According to r²SCAN, Si: the Si(001) surface with 2 C and 1 O added, structure 813bdd has an energy relative to the starting structure of -1.17 eV.